Formula	Space group	Theory	Formation energy from the elements [eV per atom]
monoclinic C12H6MnN2O4	C2/c, no. 15	r2SCAN+rVV10	-0.4
SrThCu2Si2	P-3m1	DFT (r2SCAN)	-0.6
tetragonal AgRu4Y5	P4/mmm, no. 123	DFT (r2SCAN)	-0.3
PbOsF7	P-1	r2SCAN+rVV10	-2.3
tetragonal Rh2TmSi2	I4/mmm, no. 139	DFT (r2SCAN)	-1.2
monoclinic NpY2Rb2Se6	C2/m, no. 12	r2SCAN+rVV10	-1.9
cubic CdGd2Se4	Fd-3m, no. 227	r2SCAN+rVV10	-1.7
Rb2CoNp3O12	P1	r2SCAN+U	-2.4
YSc5Al3	P63/mcm	DFT (r2SCAN)	-0.3
monoclinic Bi2Ga2Au3	C2/m, no. 12	DFT (r2SCAN)	-0.1
orthorhombic rubidium tin trichloride (RbSnCl3)	Pnma, no. 62	r2SCAN+rVV10	-1.7
orthorhombic TiCu2SrS4	I222, no. 23	DFT (r2SCAN)	-1.2
rhombohedral LaSr2SbO6	R-3, no. 148	DFT (r2SCAN)	-2.8
orthorhombic SnSc2S4	Cmcm, no. 63	DFT (r2SCAN)	-1.7
triclinic W2ZnCuO8	P1, no. 1	r2SCAN+U	-1.9
Mg2MnO3	P-3m1	r2SCAN+U	-2.7
trigonal Ag3CsSeS	P3m1, no. 156	r2SCAN+rVV10	-0.5
La3Ni2Cu9	Immm	DFT (r2SCAN)	-0.1
orthorhombic Ir3RhNb2	Cmmm, no. 65	DFT (r2SCAN)	-0.6
tetragonal IrNi2Zr5	I4/mcm, no. 140	DFT (r2SCAN)	-0.5
tetragonal CoFeRbP2	I-4m2, no. 119	DFT (r2SCAN)	-0.5
monoclinic MnP2O7	P21, no. 4	r2SCAN+U	-2.2
FrFe(SeO4)2	R-3	r2SCAN+U	-1.2
orthorhombic GaLa2Te	Cmcm, no. 63	r2SCAN+rVV10	-1.3
triclinic C24H30Cl2N2O6	P-1, no. 2	r2SCAN+rVV10	-0.3
monoclinic Ni4TiZrHfAs4	Pm, no. 6	DFT (r2SCAN)	-0.8
orthorhombic Cs2PoSe	Pnma, no. 62	r2SCAN+rVV10	-1.1
tetragonal Pt4Pd2Y2Si	I4/mmm, no. 139	DFT (r2SCAN)	-1.0
monoclinic Ga2Pt4Ca3	C2/m, no. 12	DFT (r2SCAN)	-1.0
Ba2Rh3Ge	R-3m	DFT (r2SCAN)	-0.4
rhombohedral Zn7Ag2Ca3	R-3m, no. 166	DFT (r2SCAN)	-0.3
tetragonal Zn4CuPt5	P4/mmm, no. 123	DFT (r2SCAN)	-0.5